Simulation summary

Al0.9375Ga0.0625As/In0.25Ga0.75As on GaAs(001)
functional: HSE06 + spin-orbit coupling
electron barrier from the first layer into the second: -0.381 eV
hole barrier from the first layer into the second: -0.638 eV
calculated first layer's gap: 1.968 eV
calculated second layer's gap: 0.950 eV

crystalline AuRu–a-ZrO2 interface
functional: r2SCAN
remark: a learned potential made the glass; this method failed its lab check
effective work function: 4.666 eV

mercuric fluoride (111)/ε-GaSe (0001) interface
functional: r²SCAN+rVV10 with HSE06 band edges
valence offset (film less substrate): -2.33 eV
conduction offset (film less substrate): -1.63 eV

barium peroxide (001) covered by TaNi2 (110)
functional: r²SCAN+rVV10
remark: this method failed a lab check: work of separation
work of separation: 4.47 J/m²

tin diselenide (0001)/cobalt(II) fluoride (100) interface
functional: r²SCAN+rVV10 with HSE06 band edges
valence offset (film less substrate): 1.58 eV
conduction offset (film less substrate): -2.12 eV

aluminum antimonide (100)/CuPN2 (101) interface
functional: r²SCAN+rVV10 with HSE06 band edges
valence offset (film less substrate): 0.51 eV
conduction offset (film less substrate): -1.22 eV

nickel monosilicide in contact with cadmium sulfide (0001)
functional: r2SCAN
interface energy: 1.28 J/m²

iridium (111)/Al2SiO5 (101) (andalusite type)
functional: r²SCAN+rVV10 with HSE06 band edges
electron barrier: 3.40 eV

cobalt (0001)/silicon carbide (11−20) (4H structure)
functional: r²SCAN+rVV10
spacing: 1.80 Å

crystalline technetium–a-HfSiO4 interface
functional: r²SCAN with HSE06 band edges
remark: a learned potential made the glass; doubtful
hole barrier: 4.334 eV

Fm-3m TaN(100) on P63/mmc Zr2N2S(0001)
functional: r²SCAN+rVV10
remark: this method failed a lab check: work of separation
work of separation: 2.36 J/m²

Pbca PdSe2(001) on Cmce LaOS(201)
functional: r²SCAN+rVV10
work of separation: 0.43 J/m²
shortest distance across: 2.68 Å
interface dipole: 0.42 eV

platinum(II) sulfide (110) covered by AlTi4N3 (0001)
functional: r²SCAN+rVV10
shortest distance across: 2.44 Å
interface dipole: -0.26 eV

Fm-3m NiSi2(110) on C2/c NdB3O6(10-1)
functional: r²SCAN+rVV10 with HSE06 band edges
remark: this method failed a lab check: a barrier's change between two metals on one substrate; 4f levels left out
electron barrier: 4.20 eV
hole barrier: 3.25 eV

tin dioxide (101)/tungsten disulfide (0001) interface
functional: r²SCAN+rVV10 with HSE06 band edges
valence offset (film less substrate): -2.73 eV
conduction offset (film less substrate): -1.38 eV

substitutional Sn on the Si site at the C54-TiSi2(311)/Si(111) interface, at a coverage of 0.43 × 10¹⁴ atoms cm⁻²
functional: r2SCAN
remark: an idealized interface; this method failed its lab check
shift of the electron barrier (doped less clean): -0.01 eV

P-3m1 Ag2F(10-10) on Pmc21 AlGaN2(100) [wurtzite (11-20)]
functional: r²SCAN+rVV10 with HSE06 band edges
remark: this method failed a lab check: a barrier's change between two metals on one substrate
electron barrier: 2.82 eV
hole barrier: 1.57 eV

copper indium sulfide (110) covered by zinc germanium phosphide (110)
functional: r²SCAN+rVV10
work of separation: 1.62 J/m²
shortest distance across: 2.24 Å
interface dipole: 0.12 eV

β-Ga2O3/β-AlIn0.25Ga0.75O3 on β-Ga2O3(001)
functional: a dielectric-dependent hybrid + spin-orbit coupling
electron barrier from the first layer into the second: 0.528 eV
calculated first layer's gap: 5.041 eV
calculated second layer's gap: 5.706 eV

Fd-3m TiW(110) [bcc (110)] on Cmcm ZrGe2(010)
functional: r²SCAN+rVV10
work of separation: 4.06 J/m²
shortest distance across: 2.52 Å
contact potential: -0.66 eV

HfSeS/MoxW1−xS2 (x = 0.75) bilayer
functional: HSE06 with r²SCAN's spin-orbit shift
calculated lower sheet's gap: 2.064 eV
calculated upper sheet's gap: 1.411 eV

silver indium telluride (001)/InGaSb2 (001) [zincblende (100)] interface, fit 4
functional: r²SCAN+rVV10 with HSE06 band edges
remark: not checked against measurements
valence offset (film less substrate): -0.28 eV
conduction offset (film less substrate): 0.40 eV

Na2HgO2 (001) covered by YGe (111)
functional: r²SCAN+rVV10
shortest distance across: 2.21 Å
interface dipole: 1.98 eV

ScSi on Si(001), with segregated Se
functional: r²SCAN with HSE06 band edges
remark: this method failed its lab check
electron barrier: 0.28 eV
hole barrier: 0.84 eV